CaCdOS in Pmm2 by HSE06 (remark: doubtful: the cell and its end members may not have kept one structure) -> alloy formation enthalpy from the Pmmn parent compounds Ca₂OS and Cd₂OS -15.21 meV per atom